According to r2SCAN+rVV10, Zn/Si co-substituted wurtzite AlN with cation-site fractions of 16.7% Zn and 16.7% Si ((0001) epitaxial film, -1% biaxial strain, alloy modeled by one Al32Zn8Si8N48 SQS, polarization reversal of 48 formula units along the lowest path found without constraints) has a volume per cation site (at the transition state) of 20.83 Å³, a c/a ratio (at the transition state) of 1.668 and a theoretical band gap (at the transition state) of 2.96 eV. At the r2SCAN on HSE06 geometries level, the point defect Zr_C in cubic diamond (carbon) (charge +1, spin 1/2, about Cs symmetry, nucleus: C with 4 C at 1.51 to 1.55 Å, 2.19 Å from the atom with the most spin, mean of 2 alike) shows a net spin on the atom (in its Voronoi cell) of 0.012 electrons. According to DFT-HSE06, H interstitial near the HfO2–Ge(001) interface (2.3 Å into the Ge from interface 2 (lower Ge(001) face against HfO2), q=+1 bonding 2 Ge, q=-1 bonding 1 Ge) (remark: one site in one model; a metastable level; this method missed its lab check) has a transition level above valence band of Ge (+1/0) of 0.42 eV, a transition level below conduction band of Ge (+1/0) of 0.24 eV, a transition level above valence band of amorphous HfO2 (+1/0) of 2.24 eV and a transition level below conduction band of amorphous HfO2 (+1/0) of 3.31 eV. At the HSE06-D3(BJ)//r2SCAN+rVV10 level, the etch step (*N)2(*NH)SiF + H2O(g) → (*N)2SiF(OH)···*NH2 (H2O adding across the Si-N back bond (to *NH)) on amorphous Si3N4 with 4.3 NH2 and 4.3 NH per nm² (at the Si that starts bonded to F at 1.61, N at 1.70, N at 1.78 and N at 1.82 Å, 1.16 nm² cell) (remark: not checked against measurements; its edge-sharing tetrahedra may be unusually reactive; one patch of a glass that a learned potential made; one site of one small amorphous model; other bonds change too; the surface is metastable, as it has a lower form) shows a reaction energy (from the separated reactants to the product) of -2.35 eV. According to DFT-r2SCAN, bromine trapped by the nitrogen vacancy in dititanium nitride [P4_2/mnm] (Br coordinated by 6 Ti) has a vibrational energy ħω of Br in the fixed host (lowest of three modes) of 31 meV, a vibrational energy ħω of Br in the fixed host (middle of three modes) of 37 meV and a vibrational energy ħω of Br in the fixed host (highest of three modes) of 37 meV. At the DFT-HSE06 level, S on O's site next to a vacancy of O in β-Ga2O3 [C2/m] (on the O site with 3 Ga neighbours at a mean 1.91 Å and the O site with 3 Ga neighbours at a mean 1.91 Å, net spin 0 μB at charge +2 and 1 μB at charge +1, in a metastable form at charge +2) (remark: one charge is never the lowest (negative U); from an extrapolated curve; such values missed their lab check) shows a relaxation energy (charge +1, from the geometry of charge +2) of 1.84 eV. At the r2SCAN+rVV10 level, a surface Mo atom (bonded to 2 O and 10 Mo, and to C of the adsorbate; 1.1 Å below the adsorbate-free surface's top heavy atom) beside intact adsorbed CF2 on Mo(110)-(2×1) with 0.5 ML of O in threefold hollow sites (surface concentration Γ = 0.89 nm⁻²) shows a shortest bond length Mo-O of 2.07 Å, a longest bond length Mo-O of 2.08 Å, a shortest bond length Mo-Mo of 2.66 Å, a longest bond length Mo-Mo of 3.18 Å and a bond length Mo-C (to the adsorbate) of 2.15 Å. According to DFT-HSE06, a nearest-neighbor C_N–Hf_Al pair in aluminum nitride (charge +1, spin 1/2, about C3v symmetry, nucleus: Al with 4 N at 1.89 Å, 4.26 Å from the atom with the most spin, mean of 6 alike) (remark: the isotropic part lacks core polarization) has a principal ²⁷Al hyperfine value (smallest in size) of -0.47 MHz, a principal ²⁷Al hyperfine value (middle in size) of -0.76 MHz and a principal ²⁷Al hyperfine value (largest in size) of 1.06 MHz. At the harmonic transition-state theory on rev-vdW-DF2 level, the reaction ZrCp2Cl2* + SiCl3* → ZrCp2Cl* + SiCl4* on Si-terminated ZrSi2(021) (axes c < a < b) (remark: this method missed its lab check on barriers; a lower minimum than the products' lies just after the saddle) shows a log10 of the backward rate constant in s⁻¹ (300 °C, per site at unit coverages) of 13.0. According to HSE06-D3(BJ)//r2SCAN+rVV10, the ligand transfer F* + Hacac → acac* + HF, which hands acac to a top Li atom (originally bonded to 5 F) on (100)-oriented LiF surface (lateral cell area of 1.18 nm²) (remark: r2SCAN+rVV10 missed its lab check on barriers; a higher saddle may lie on the way; a lower path may exist; the barrier may be largely the molecule's release from another site; the saddle may be that of another motion) has an activation barrier (from the adsorbed state) of 2.13 eV and a transition-state energy (relative to the separated reactants) of 1.34 eV. At the PBE0-D3(BJ) on r2SCAN+rVV10 geometries level, the reaction Si-O + CH3OH → Si-OCH3 + H-O of one molecule with one Si-O bond in methyl-terminated OSG (SiCOH) with Me/Si = 1.0 (Si22C22O33H66 cell) (one representative site, d(Si–O) = 1.62 Å, ∠Si–O–Si = 132°, attacked Si bound to 3 O + 1 C, leaving O to 2 Si) (remark: the glass is a bond-switching model) shows a theoretical gap of the cell at Γ (before the molecule comes) of 7.66 eV, a theoretical gap of the cell at Γ (with the molecule beside it, before it reacts) of 7.62 eV, a theoretical gap of the cell at Γ (at the transition state) of 7.54 eV and a theoretical gap of the cell at Γ (in the product) of 7.74 eV. According to DFT-HSE06, N on Si's site near the interface of SiO2 on Si(001) (2.9 Å into the Si from interface 2, at a site bonded to 4 Si) (remark: one site in one model; shallow levels aren't counted) has a stable charge with the Fermi level at the VBM of Si of 1 e and a stable charge with the Fermi level at the CBM of Si of -1 e. According to DFT-PBEsol, randomly placed Mo atoms on W sites in WC [P-6m2] (11.8 per 100 lattice sites, or 24% of the W sites) has a density of 14.2 g/cm³ and a volume change from the perfect crystal with as many sites (uncertain by 0.5 points or more) of -0.2 %. At the r2SCAN+rVV10//rev-vdW-DF2 level, the Si3H8* + Br* → SiH3SiH2SiH2* + HBr* step on Si-terminated TaSi2(10-12) bearing a Br precoverage of 7.9 atoms per nm² (simulation cell of 1.53 nm² in the surface plane) (remark: not checked against measurements; the surface itself rearranges; an adsorbed state may be short-lived; it may split as it lands; the layer rearranges into a higher form than its reference, and a lower one may exist; the layer has a lower arrangement that the search missed; may include a further rebuilding of the surface) shows a reaction energy (each species adsorbed separately) of 0.00 eV. According to ωB97X-D3(BJ), the product complex of the gas-phase ligand exchange PtH(MeCp)(CH3)2 + AlH3 → PtH2(MeCp)(CH3) + AlH2(CH3) (singlet) has a Pt-C distance (bond that the reaction breaks) of 3.77 Å, a Pt-C Mayer bond order (bond that the reaction breaks) of 0.00, a Al-H distance (bond that the reaction breaks) of 2.08 Å, a Al-H Mayer bond order (bond that the reaction breaks) of 0.16, a Pt-H distance (bond that the reaction forms) of 1.57 Å and a Pt-H Mayer bond order (bond that the reaction forms) of 0.70. At the LC-ωPBE-D3(BJ)/SMD//B3LYP-D4 level, the aqueous oxidation of the Ge-H bond of GeH2(GeH3)-H (a cluster model of germanium) by H2O2 with NH3 (3 further explicit waters, etchant at 1 mol/L, its parts already together, one-step oxidation) (remark: this method missed its lab check; B3LYP-D4 and ωB97M-V disagree, so the saddle may be misplaced; ωB97M-V's barriers for Ge and SiGe are far above those from measured etch rates) shows a Gibbs energy barrier at 25 °C (largest rise from the reactants or any minimum reached first) of 181.0 kJ/mol and a log10 of the Eyring rate per bond in s⁻¹ (25 °C, 1 mol/L of preassociated etchant) of -18.9. At the transition-state theory on RPBE//r2SCAN+rVV10 level, the reaction O-H* + BH3 → O-BH2* + H2 (first ligand exchange) on α-cristobalite SiO2(101) with a single-silanol surface concentration of 4.9 × 10¹⁴ cm⁻² (periodic cell with a 1.63 nm² cross section) (remark: r2SCAN+rVV10 missed its lab check on barriers) shows a log10 of the rate constant of crossing the barrier in s⁻¹ (from the adsorbed state, 300 °C) of 3.8 and a log10 of the rate constant of crossing the barrier in s⁻¹ (from the adsorbed state, 400 °C) of 5.0. According to transition-state theory with Eckart tunneling on ωB97M-V//ωB97X-D3(BJ), the gas-phase ligand exchange Sc(Me-amd)Cp2 + BH3 → ScHCp2 + BH2N(C(CH3)(NCH3))(CH3) (Me-amd: N,N'-dimethylacetamidinate) (remark: not checked against measurements; the pair may be trapped as a complex) has a log10 of the reaction probability per collision (100 °C, high-pressure limit) of -12.3, a log10 of the reaction probability per collision (200 °C, high-pressure limit) of -10.9, a log10 of the reaction probability per collision (300 °C, high-pressure limit) of -10.0 and a log10 of the reaction probability per collision (400 °C, high-pressure limit) of -9.3. According to ωB97M-V//ωB97X-D3(BJ), the ligand-exchange pathway from WO2Cl2 + SiF4 to WO2ClF + SiClF3 in the gas phase (remark: not checked against measurements) has an activation enthalpy at 298 K (from separated reactants, singlet path) of 97.3 kJ/mol. At the rev-vdW-DF2 level, adsorbed atomic H on Si-terminated Mo3Si(110) precovered with 14.8 × 10¹⁴ F atoms/cm² (simulation cell of 1.35 nm² in the surface plane) (remark: this method missed its lab check on clean surfaces; the surface itself rearranges; the layer rearranges into a lower form than its reference; may include a further rebuilding of the surface) shows a formation energy (against H2(g)) of -0.25 eV and a change in adsorption energy from the clean surface (positive if weaker) of -0.16 eV. At the DFT-HSE06 level, B on Si's site next to Ge on Si's site in 4H-SiC [P63mc] (4H polytype, charge 0, spin 1/2, on the hexagonal site of Si and the hexagonal site of Si, about C1 symmetry, nucleus: Ge with 4 C at 1.96 to 1.98 Å, part of the defect, 3.66 Å from the atom with the most spin) (remark: the isotropic part lacks core polarization) shows a principal ⁷³Ge hyperfine value (smallest in size) of 0.69 MHz, a principal ⁷³Ge hyperfine value (middle in size) of 0.86 MHz and a principal ⁷³Ge hyperfine value (largest in size) of 0.94 MHz. According to HSE06 on r2SCAN geometries, an O atom (bonded to 2 Ga and 1 Zn; to 2 Ga and 2 Zn without the defect; 3.46 Å from the defect) at interstitial H (charge -1; as H on metal; nearest metals Ga at 1.5 Å, Ga at 3.3 Å, Zn at 3.3 Å, Ga at 3.3 Å and Ga at 3.4 Å) in Ga-Zn-O in the amorphous phase (Ga:Zn at. ratio 2:1) (remark: such values missed their lab check; a learned potential made the glass; usually not the lowest form at this charge; includes a lasting rearrangement of the glass) has a quadrupole coupling C_Q of ¹⁷O of 6.57 MHz. According to HSE06 on r2SCAN geometries, an In atom (bonded to 6 O; 3.60 Å from the defect) at interstitial H (charge -1; as H on metal; nearest metals In at 1.8 Å, In at 1.9 Å, In at 2.1 Å, Zn at 3.1 Å and In at 3.4 Å) in In-Zn-O in the amorphous phase (In:Zn at. ratio 5:1) (remark: such values missed their lab check, which had only other elements; a learned potential made the glass; the structure isn't a minimum in HSE06; usually not the lowest form at this charge) has a quadrupole coupling C_Q of ¹¹⁵In of 92 MHz. According to RPBE-D3//r2SCAN+rVV10, SiMe4 adsorbed on bare GaN(10-10) (molecularly adsorbed at 1.01 per nm²) (remark: not checked against measurements) has an adsorption energy (negative if bound) of -0.63 eV. According to rev-vdW-DF2//r2SCAN+rVV10, the etch step HF(g) → F (on 1 Ti) + H (on 1 O), with the surface's Ti-F formed (HF splitting its H-F bond, starting over Ti and O) on fluorinated anatase TiO2(001), with 4.7 terminal F per nm² (1.28 nm² cell) (remark: not checked against measurements) has an adsorption energy before reaction (negative if bound) of -0.23 eV and a reaction energy (from the separated reactants to the product) of -0.65 eV. According to ωB97M-V/C-PCM//B3LYP-D4, cleavage of SiH2(NH2)-H at its Si-H bond by the OH⁻ anion in water, a cluster model of hydrogen-rich nitride or polysilazane (3 additional explicit waters, etchant concentration 1 mol/L, associative mechanism, alternative to the lowest-energy path located) (remark: this method missed its lab check) has a Gibbs energy barrier at 25 °C (largest rise from the reactants or any minimum reached first) of 62.8 kJ/mol. At the PBEsol on HSE06 geometries level, an O vacancy with added N (charge -1; 0.9 Å into the amorphous InGaZn4O7 from the interface; nearest its centre are N at 0.0 Å, Al at 1.9 Å and Ga at 1.9 Å) in a stack of amorphous Al2O3 on an amorphous InGaZn4O7 substrate (remark: atoms' shifts narrowly missed their lab check; one small model of the interface) shows an initial-state Al 2p binding-energy shift caused by the defect (one atom 1.9 Å from the defect's centre) of -0.80 eV, an initial-state Ga 2p binding-energy shift caused by the defect (one atom 1.9 Å from the defect's centre, the lower in value of 2 sorts there) of -0.74 eV, an initial-state Ga 2p binding-energy shift caused by the defect (one atom 1.9 Å from the defect's centre, the higher in value of 2 sorts there) of -0.63 eV, an initial-state Zn 2p binding-energy shift caused by the defect (one atom 2.1 Å from the defect's centre) of -0.45 eV, an initial-state O 1s binding-energy shift caused by the defect (one atom 2.8 Å from the defect's centre, the lower in value of 2 sorts there) of -0.92 eV and an initial-state O 1s binding-energy shift caused by the defect (one atom 2.8 Å from the defect's centre, the higher in value of 2 sorts there) of -0.60 eV. According to LDA on r2SCAN+rVV10 geometries, a free-standing (001) slab of monoclinic (P21/c) HfO2 with 2 cation layers (2 F in place of one O, substitution density 2 per 26 Å² on each surface) (remark: not checked against measurements; the bare film is only metastable) has an energy change from the bare film (per O replaced by 2 F, taking up HF and giving off H2O, negative if favorable) of -2.627 eV. At the r2SCAN+rVV10 + harmonic transition-state theory on rescaled r2SCAN geometries and vibrations level, Cl_i diffusion in molybdenum mononitride [Pnma] (in its stable configuration Cl displaces N and occupies its site, along [010], where diffusion is fastest, HCl and H2 partial pressures of 1 bar each, dilute limit assumed, compound formation neglected) (remark: not checked against measurements; the defect's cell may have distorted, which slightly raises its energy; the small cell strains the interstitial, raising its energy; the small cell strains the saddle, raising its energy; an unconverged hop may be higher; a lower path may have been missed) shows a log10 of the permeability in atoms/(m s) (100 °C) of -141.3, a log10 of the permeability in atoms/(m s) (400 °C) of -70.9 and a log10 of the permeability in atoms/(m s) (800 °C) of -38.1. According to r2SCAN+rVV10//rev-vdW-DF2, cyclo[CH2CH2CH2CH2CH] adsorbed on Rh(100) (remark: the same calculation in rev-vdW-DF2 missed its lab check; some starts fell apart, so it may be short-lived) has a formation energy (against CH4(g) and H2(g)) of 3.49 eV. According to DFT-HSE06, interstitial O atom in the vicinity of the a-HfO2/a-Al2O3 interface (0.9 Å into the amorphous HfO2 from interface 1, bonded to 1 Hf + 1 O at charge +2, bonded to 2 Al + 1 Hf at charge -2) (remark: one site in one model; this method missed its lab check) has an isotropic O-17 hyperfine coupling of the atom with the most spin (charge state +1) of -45.5 MHz. At the rev-vdW-DF2 level, CF3C(O)CC(CF3)O adsorbed on Ir(100) shows a shortest bond from adsorbate O to surface Ir of 2.11 Å, a shortest bond from adsorbate C to surface Ir of 2.04 Å, a O-C bond length within the adsorbate of 1.37 Å, a longest C-C bond length within the adsorbate of 1.53 Å and a C-F bond length within the adsorbate of 1.35 Å.